Computed values

- a-InGaZnO4 (cooling rate 270 K/ps), 24 Zn atoms, quenched sample no. 5, free of defects: r²SCAN (remark: not checked against measurements; a learned potential made the glass) one-sigma scatter of initial-state 1s BE shifts among Zn atoms 0.32 eV, lowest initial-state Zn 1s BE shift relative to the site average -0.79 eV, ΔBE_max(Zn 1s) (initial-state approximation, referenced to the site average) 0.64 eV
- non-crystalline In–Ga–Zn oxide with [In]:[Ga]:[Zn] = 1:3:2, 24 Zn atoms, quenched sample no. 4, free of defects: r²SCAN (remark: not checked against measurements; a learned potential made the glass) one-sigma scatter of initial-state 1s BE shifts among Zn atoms 0.26 eV, lowest initial-state Zn 1s BE shift relative to the site average -0.38 eV, ΔBE_max(Zn 1s) (initial-state approximation, referenced to the site average) 0.48 eV